Simulation summary

low-cristobalite SiO$_2$(101) (single-silanol coverage: 4.9 nm⁻²), gain peak (mostly the antisymmetric deformation of CH3 bonded to Si) in the infrared difference spectrum (after less before, reacting groups only, field normal to the surface, 20 cm-1 line width) of the step O-H* + SiMe3(NC4H8) → O-SiMe2(NC4H8)* + CH4, 1.6 nm² cell; r²SCAN+rVV10 (remark: such values missed their lab check in r2SCAN+rVV10; the product may have lower forms); harmonic wavenumber: 1448 cm-1
amorphous HfO$_2$ surface model (OH coverage = 6.7 nm⁻²), band of the bend of OH bonded to two Hf (the 3rd highest in wavenumber of 7 such; one mode per cell) at the reacting site after the step O-HfCl3* + H2O → O-HfCl2(OH)* + HCl (earlier: HfCl4 binds at O-H and loses Cl as HCl), 1.2 nm² cell; rev-vdW-DF2 (remark: such values missed their lab check in r2SCAN+rVV10; one small patch, and a learned potential made the glass; the product may have lower forms); harmonic wavenumber: 906 cm-1